HSE06 on r2SCAN geometries predicts that an O atom (neighbours Ga at 1.82 Å (which has 3 O), In at 2.19 Å (6 O), In at 2.24 Å (6 O), In at 2.56 Å (6 O); 2.87 Å from the defect) at an O vacancy (charge +1; the missing O was bonded to 2 In and 1 Ga; nearest metals Ga at 1.7 Å, In at 2.3 Å, In at 2.4 Å, In at 3.1 Å and Ga at 3.5 Å) in amorphous indium gallium oxide with an atomic In:Ga ratio of 3:1 (remark: not checked against measurements; a learned potential made the glass; this form is never the stable one in HSE06) has a ¹⁷O isotropic hfcc of -32.2 MHz, a ¹⁷O hyperfine coupling Axx (smallest-magnitude principal value) of -19.5 MHz, an intermediate-magnitude principal component of the oxygen-17 hyperfine interaction of -19.9 MHz and a ¹⁷O hyperfine principal value (largest in magnitude) of -57.2 MHz.
binary-encounter-Bethe (BEB) theory on Hartree-Fock orbitals with an ωB97M-V threshold gives gaseous SeF5 (name: selenium pentafluoride) (remark: this method missed its lab check) a peak total electron-impact ionisation cross-section of 7.20 Å².
HSE06 (relaxed in HSE06) predicts that an O vacancy holding one H in amorphous Sn-Zn oxide (Sn:Zn = 1:1) (Fermi level at the conduction band minimum, against ½O2 and ½H2) (remark: a learned potential made the glass; not checked against measurements; some of its traps are shallow in r2SCAN, and may ionise in a larger cell) has a standard deviation of the formation energy over sites, charge state -1 of 0.48 eV.
RPBE predicts that grain boundary diffusion of Si along the Σ3(112)[1-10] symmetric tilt boundary of fcc Cu (remark: the same calculation in r2SCAN missed its lab check) has a relative energy of substitutional Si, referenced to the most stable Si state there of 0.00 eV, an energy of the Si_Cu–V_Cu pair relative to the most stable Si state there of 0.56 eV and an E(Si interstitial or interstitialcy) − E(most stable Si state there) of 0.86 eV.
DD-PBE0 on HSE06 geometries predicts that the silicon–tungsten complex (Si_Hf–W_Hf) in ordered Hf₀.₅Zr₀.₅O₂ (space group #7) (polar orthorhombic phase, Hf and Zr in alternate (001) planes, charge 0, spin 1, about C1 symmetry, nucleus: Si with 4 O at 1.65 to 1.70 Å, part of the defect, 4.15 Å from the atom with the most spin) (remark: the isotropic part lacks core polarization) has an isotropic hyperfine interaction with the ²⁹Si nucleus of -0.55 MHz and a silicon-29 dipolar hyperfine coupling constant (A∥ − A_iso)/2 of -0.26 MHz.
ωB97M-V//ωB97X-D3(BJ) predicts that the gas-phase dissociative ionization e⁻ + InCl2(hmds) → InCl(hmds) + Cl⁺ + 2 e⁻ (hmds: bis(trimethylsilyl)amido) (remark: not checked against measurements) has a thermochemical onset at 0 K of 16.90 eV.
LAK on r2SCAN geometries gives an O atom (bonded to 2 In and 1 Zn; 3.88 Å from the defect) at interstitial H (charge -1; as a hydroxyl; nearest metals Zn at 2.2 Å, In at 2.4 Å, In at 2.6 Å, Zn at 2.7 Å and Zn at 2.8 Å) in amorphous In-Ga-Zn oxide (In:Ga:Zn = 2:1:3) (remark: such values missed their lab check; a learned potential made the glass; it may ionize in a larger cell; metals trap two of the electrons, and in HSE06 such forms are almost never as stable as charge +1) a ¹⁷O quadrupolar coupling constant C_Q of 4.31 MHz.
LAK on r2SCAN geometries predicts that a Zn atom (bonded to 4 O; 3.38 Å from the defect) at interstitial H (charge -1; as H on metal; nearest metals In at 1.7 Å, In at 1.8 Å, In at 2.7 Å, Zn at 3.4 Å and Zn at 3.6 Å) in amorphous indium zinc oxide with an atomic In:Zn ratio of 5:1 (remark: such values missed their lab check; a learned potential made the glass; usually not the lowest form at this charge) has an electric quadrupole interaction constant C_Q(⁶⁷Zn) of 18.2 MHz.
LAK on r2SCAN geometries predicts that an O atom (bonded to 1 In and 2 Ga; 3.49 Å from the defect) at an O vacancy holding one H (charge +1; as H on metal; the missing O was bonded to 1 In, 1 Ga and 1 Zn; nearest metals Ga at 1.8 Å, In at 2.1 Å, Zn at 2.3 Å, Ga at 3.1 Å and In at 3.7 Å) in amorphous multicomponent oxide with In, Ga and Zn cations in a mole ratio of 3:2:1 (remark: such values missed their lab check; a learned potential made the glass) has a ¹⁷O quadrupolar coupling constant C_Q of 3.33 MHz.
RPBE ΔSCF on r2SCAN+rVV10 geometries gives an I atom (in I3Ti; bonded to Ti) of reacted TiI4 (split into I3Ti (on Ir and O) and I (on Ir)) on (2×2) phase of fcc-site O on Ir(111) at 1/4 ML coverage (coverage 0.98 per nm²) (remark: not checked against measurements; other products may be lower) a core-level I 3d5/2 binding-energy shift (relative to I bonded to Ti in gaseous titanium tetraiodide, after adding the adsorbate-free surface's work function) of -2.02 eV.
r2SCAN-D4 on a saddle from the learned potential OrbMol-v2 predicts that the gas-phase oxidative addition of NH₃ to RuH₂(PF₃)₃ to form RuH₃(NH₂)(PF₃)₃ (remark: not checked against measurements; DFT didn't confirm this saddle) has an E(TS) − E(separated reactants), triplet path of 268.6 kJ/mol.
DFT (r2SCAN) predicts that hydrogen interstitial near the heterointerface of an amorphous Y₂O₃ film on amorphous SiO₂ (2.0 Å into the amorphous SiO2 from interface 1, bonded to 1 O at charge +1, bonded to 1 Si at charge -1) (remark: one site in one model; includes a wider rearrangement of the stack; not converged with the cell's size; the same calculation in HSE06 missed its lab check) has a Fermi level above the amorphous Y₂O₃ VBM at which charge states +1 and -1 have equal formation energy of 2.37 eV.
harmonic transition-state theory on RPBE//rev-vdW-DF2 predicts that the reaction Si3H8* → SiH3SiH2SiH2* + H* on Si-terminated C54-TiSi2(111) precovered with 3.9 (Cp) per nm² (1.82 nm² cell) (remark: the layer has a lower arrangement that the search missed; the barrier may be too high, as the path starts above the reactants' lowest state; the barrier may be too low, as DFT didn't follow the whole path) has a log10(reaction probability per collision from the gas) at 300 °C, site blocking by the layer ignored of -31.5.
DFT (r2SCAN) predicts that Mg at the coincidence boundary between Ru (0001) and hexagonal wurtzite AlN (000-1) terminated by N (substituting for Ru 1.0 Å from the interface plane, one solute atom per 0.76 nm², matched at 4:3 surface cells, rotated by 30°, AlN strained by 0.5% and 0.5%) (remark: not checked against measurements; an idealized interface, with no sites tried inside the AlN) has a solute segregation energy, referenced to a substitutional site in bulk Ru (negative values favour segregation) of -1.09 eV.
DD-PBE0 on HSE06 geometries predicts that the lutetium–niobium complex (Lu_Hf–Nb_Hf) in monoclinic HfO₂ (charge +1, spin 1/2, about C1 symmetry, nucleus: O with 2 Hf at 2.14 to 2.16 Å and 1 Lu at 2.33 Å, with the most spin) has a ¹⁷O hyperfine coupling (Axx + Ayy + Azz)/3 of -41.5 MHz, an anisotropic ¹⁷O hyperfine coupling constant b (A∥ = a + 2b) of -117 MHz, an e²qQ/h for ¹⁷O of -14.0 MHz and an integrated spin magnetization in the atom's Voronoi volume of 0.784 electrons.
r2SCAN on HSE06 geometries predicts that the carbon–carbon complex (C_N–C_N) in wurtzite AlN (space group #186) (charge +3, spin 1/2, about Cs symmetry, nucleus: C with 1 C at 1.34 Å and 4 Al at 1.93 to 2.30 Å, part of the defect, 1.34 Å from the atom with the most spin) has an integrated spin magnetization in the atom's Voronoi volume of 0.285 electrons.